First-principles data

SrPdAlSi2 (I-4m2) by r2SCAN -> unscreened free-electron (Drude) plasma energy 4.43 eV, smallest eigenvalue of the unscreened plasma frequency tensor 3.67 eV, energy of the lowest plasmon mode 14.98 eV, interband transition threshold 0.35 eV, absorptance averaged over the solar spectrum in the opaque limit 51 %, visible light transmittance of a 10 nm film 30 %
YNiSn4 (Cmmm) by r2SCAN -> unscreened free-electron (Drude) plasma energy 4.16 eV, smallest eigenvalue of the unscreened plasma frequency tensor 2.34 eV, energy of the lowest plasmon mode 14.19 eV, Q_LSP (−ε′/ε″) at 633 nm 0.24, absorptance averaged over the solar spectrum in the opaque limit 36 %, visible light transmittance of a 10 nm film 20 %
Ca2RhAs2 (C2/m) by r2SCAN -> unscreened free-electron (Drude) plasma energy 2.29 eV, smallest eigenvalue of the unscreened plasma frequency tensor 1.45 eV, energy of the lowest plasmon mode 15.01 eV, absorptance averaged over the solar spectrum in the opaque limit 56 %, visible light transmittance of a 10 nm film 42 %, hyperbolic spectral bandwidth Δ(ħω) 0.00 eV
Ca3MgIn2 (P4/mmm) by r2SCAN -> unscreened free-electron (Drude) plasma energy 5.30 eV, smallest eigenvalue of the unscreened plasma frequency tensor 5.18 eV, energy of the lowest plasmon mode 10.44 eV, Q_LSP (−ε′/ε″) at 633 nm 0.50, absorptance averaged over the solar spectrum in the opaque limit 32 %, visible light transmittance of a 10 nm film 34 %
Ge2IrTe2Se2 (C2/m) by r2SCAN+rVV10 -> unscreened free-electron (Drude) plasma energy 2.64 eV, smallest eigenvalue of the unscreened plasma frequency tensor 2.27 eV, energy of the lowest plasmon mode 18.68 eV, absorptance averaged over the solar spectrum in the opaque limit 60 %, visible light transmittance of a 10 nm film 29 %, hyperbolic spectral bandwidth Δ(ħω) 0.00 eV
La3AgN3 (P4/mmm) by r2SCAN -> unscreened free-electron (Drude) plasma energy 3.04 eV, smallest eigenvalue of the unscreened plasma frequency tensor 2.17 eV, energy of the lowest plasmon mode 1.47 eV, transparency window width above the plasmon energy 0.25 eV, absorptance averaged over the solar spectrum in the opaque limit 68 %, visible light transmittance of a 10 nm film 66 %
Sc6AlAs2 (P-62m) by r2SCAN -> unscreened free-electron (Drude) plasma energy 1.75 eV, smallest eigenvalue of the unscreened plasma frequency tensor 1.51 eV, energy of the lowest plasmon mode 15.22 eV, absorptance averaged over the solar spectrum in the opaque limit 54 %, visible light transmittance of a 10 nm film 35 %, hyperbolic spectral bandwidth Δ(ħω) 0.00 eV
UHg2 (P6/mmm) by r2SCAN -> unscreened free-electron (Drude) plasma energy 2.72 eV, energy of the lowest plasmon mode 12.06 eV, Q_LSP (−ε′/ε″) at 633 nm 0.15, absorptance averaged over the solar spectrum in the opaque limit 37 %, visible light transmittance of a 10 nm film 18 %, average interband ε₂ between 800 and 2500 nm 48
A15 Ta3Sb by r2SCAN -> unscreened free-electron (Drude) plasma energy 2.61 eV, energy of the lowest plasmon mode 21.26 eV, absorptance averaged over the solar spectrum in the opaque limit 43 %, visible light transmittance of a 10 nm film 18 %, average interband ε₂ between 800 and 2500 nm 42
Ba2Mg3InGe4 (P-4m2) by r2SCAN -> unscreened free-electron (Drude) plasma energy 4.40 eV, smallest eigenvalue of the unscreened plasma frequency tensor 0.78 eV, energy of the lowest plasmon mode 11.72 eV, absorptance averaged over the solar spectrum in the opaque limit 49 %, visible light transmittance of a 10 nm film 23 %, hyperbolic spectral bandwidth Δ(ħω) 0.79 eV
TaRu2Pt (P4/mmm) by r2SCAN -> unscreened free-electron (Drude) plasma energy 5.89 eV, smallest eigenvalue of the unscreened plasma frequency tensor 5.24 eV, energy of the lowest plasmon mode 13.59 eV, absorptance averaged over the solar spectrum in the opaque limit 38 %, visible light transmittance of a 10 nm film 10 %, hyperbolic spectral bandwidth Δ(ħω) 0.00 eV
Sc2ZnAl (Fm-3m) by r2SCAN -> unscreened free-electron (Drude) plasma energy 3.58 eV, energy of the lowest plasmon mode 13.83 eV, Q_LSP (−ε′/ε″) at 633 nm 0.07, absorptance averaged over the solar spectrum in the opaque limit 46 %, visible light transmittance of a 10 nm film 22 %, average interband ε₂ between 800 and 2500 nm 15
Y4PtSe3 (I4/mmm) by r2SCAN -> unscreened free-electron (Drude) plasma energy 2.68 eV, smallest eigenvalue of the unscreened plasma frequency tensor 2.10 eV, energy of the lowest plasmon mode 15.29 eV, absorptance averaged over the solar spectrum in the opaque limit 61 %, visible light transmittance of a 10 nm film 55 %, hyperbolic spectral bandwidth Δ(ħω) 0.00 eV
TiRh6Ge (P4/mmm) by r2SCAN -> unscreened free-electron (Drude) plasma energy 4.43 eV, smallest eigenvalue of the unscreened plasma frequency tensor 4.25 eV, energy of the lowest plasmon mode 23.19 eV, Q_LSP (−ε′/ε″) at 633 nm 0.02, absorptance averaged over the solar spectrum in the opaque limit 33 %, visible light transmittance of a 10 nm film 9 %
RhHfTe4 (P2/m) by r2SCAN+rVV10 -> unscreened free-electron (Drude) plasma energy 2.72 eV, smallest eigenvalue of the unscreened plasma frequency tensor 1.06 eV, energy of the lowest plasmon mode 18.00 eV, absorptance averaged over the solar spectrum in the opaque limit 58 %, visible light transmittance of a 10 nm film 31 %, hyperbolic spectral bandwidth Δ(ħω) 0.22 eV
NbBS (P-3m1) by r2SCAN+rVV10 -> unscreened free-electron (Drude) plasma energy 2.79 eV, smallest eigenvalue of the unscreened plasma frequency tensor 0.67 eV, energy of the lowest plasmon mode 22.37 eV, absorptance averaged over the solar spectrum in the opaque limit 55 %, visible light transmittance of a 10 nm film 31 %, hyperbolic spectral bandwidth Δ(ħω) 0.00 eV